Computed values

- gas-phase EI fragmentation Cr(PF3) + e⁻ → [PF3]⁺ + Cr + 2e⁻: r2SCAN-D4//ωB97X-D3(BJ) (remark: not checked against measurements) thermochemical threshold energy at 0 K 11.23 eV
- the gas-phase reaction BCl2(NHEt) → BCl2(NH2) + C2H4: ωB97M(2)//PBE0-D3(BJ) (remark: not checked against measurements) reaction enthalpy at 298 K 77.5 kJ/mol
- gas-phase reaction MnCp(CO)2(PEt3) → MnCp(CO)(PEt3) + CO: ωB97M-V//PBE0-D3(BJ) (remark: this method missed its lab check; the functionals disagree widely) bond dissociation enthalpy at 298 K 175.2 kJ/mol, Gibbs energy of reaction at 298 K and 1 bar 116 kJ/mol, Gibbs energy of reaction at 500 K and 1 bar 77 kJ/mol, Gibbs energy of reaction at 700 K and 1 bar 38 kJ/mol
- first TS on the Si-N cleavage pathway for HF2⁻ attack on the silicon nitride model cluster Si(NHSiH3)2(OH)-NHSiH3 (solvent: water), 3 further explicit waters, etchant at 1 mol/L, associative path; at this point: Si-F forms: B3LYP-D4/C-PCM Si-N distance (bond to the leaving group) 1.726 Å, magnitude of the imaginary frequency 122 cm-1, Si-F distance (forming bond) 2.177 Å, angle between the forming bond and the bond to the leaving group 82 degrees
- wurtzite GaN with Sr on 12.5% of the cation sites and Zr on 12.5% of the cation sites, stress-free, one quasi-random Ga36Sr6Zr6N48 cell: r²SCAN (remark: not checked against measurements) static permittivity perpendicular to c (at fixed strain) 11.99, static permittivity along c (at fixed strain) 13.61
- C (Fd-3m), B on C's site, neutral, 1 unpaired electron: GGA-PBEsol (remark: its small supercell probably lowers the symmetry; rough, as its electronic state depends on the k-points; the force constants are rough; sensitive to a small gap between the defect's levels) stretching force constant between B and C (the 2 nearest C) 8.1 eV/Å², stretching force constant between B and C (the 3rd nearest C) 9.9 eV/Å², stretching force constant between B and C (the 4th nearest C) 13.3 eV/Å²
- intermediate in the gas-phase ligand-exchange reaction CoCl2 + Al(CH3)3 → Co(CH3)Cl + Al(CH3)2Cl, quartet, with both the old and the new bonds: ωB97X-D3(BJ) Al-Cl distance (bond that the reaction forms) 2.27 Å, Al-Cl Mayer bond order (bond that the reaction forms) 0.68
- Li2AuBi (F-43m), r2SCAN-relaxed structure: r2SCAN with spin–orbit coupling (remark: the lattice has imaginary phonons at 295 K in one or more functionals) product ρλ of resistivity and mean free path (constant mean free path) 67.2 ×10⁻¹⁶ Ω m²
- an isolated pair of neutral Zn and Re atoms, lowest electronic state found, spin-unrestricted: scalar-relativistic Hartree-Fock (remark: unlike r2SCAN's) net number of unpaired spins (1.6 Å apart) 5, net number of unpaired spins (1.8 Å apart) 5, net number of unpaired spins (2.2 Å apart) 7, net number of unpaired spins (2.4 Å apart) 7
- defect complex of an oxygen vacancy and an added nitrogen atom near the a-Al2O3/a-InGa3Zn2O8 heterointerface, 1.1 Å from interface 1 on the amorphous InGa3Zn2O8 side: TASK (remark: one site in one model; shallow levels aren't counted; includes a wider rearrangement of the stack; its depth differs with its charge) stable charge with the Fermi level at the VBM of amorphous InGa3Zn2O8 4 e, stable charge with the Fermi level at the CBM of amorphous InGa3Zn2O8 -1 e
- neutral Zn atom interacting with a neutral Se atom in vacuum, vs. E_cm, classical scattering on the repulsive part of V(r), lowest state found: scalar-relativistic PBE0 (remark: not checked against measurements) momentum-transfer cross section (at 100 eV) 3.67 Å², momentum-transfer cross section (at 300 eV) 2.34 Å², momentum-transfer cross section (at 1000 eV) 1.32 Å², momentum-transfer cross section (at 3000 eV) 0.678 Å²
- Σ5 (430)/(100)[001] asymmetric tilt grain boundary in fcc Au: r²SCAN shortest Au-Au distance 2.69 Å
- the gas-phase dissociative electron attachment e⁻ + SbOF2 → SbF2⁻ + O: CCSD(T)//ωB97X-D3(BJ) (remark: not checked against measurements) thermochemical threshold energy at 0 K 1.78 eV
- wurtzite AlN co-doped with Mg (4.17% of cation sites) and Hf (4.17% of cation sites), stress-free, Al44Mg2Hf2N48 SQS supercell, one configuration, monodomain: r2SCAN+rVV10 (remark: not checked against measurements) piezoelectric constant e33 1.70 C/m², piezoelectric constant e31 -0.63 C/m², piezoelectric constant e15 -0.31 C/m², piezoelectric constant e31,f of a clamped film -1.20 C/m²
- (010) 180° DW in polar Pca21-phase ZrO2, with the tetragonal pattern reversed and the polar layers in register, which is locally Pbca, strained across the polar axis by 0% along a and -3% along b: r2SCAN+rVV10 (remark: not checked against measurements) wall energy -62.6 mJ/m², barrier for the whole wall to move one step (with oxygen crossing the cation plane) 133.1 mJ/m², field that removes the barrier for the whole wall to move at 0 K (with oxygen crossing the cation plane) 7.8 MV/cm, change in polarization across the wall (with oxygen crossing the cation plane) 126.9 μC/cm², expansion across the wall -5 pm
- alpha-quartz SiO2 (P3221), Pb on Si's site, charge +1, spin 1/2, about C1 symmetry, nucleus: Si with 4 O at 1.60 to 1.64 Å, 3.35 Å from the atom with the most spin: r2SCAN on HSE06 geometries (remark: HSE06, which gave the structure, may spread the hole too far) net spin on the atom (in its Voronoi cell) -0.002 electrons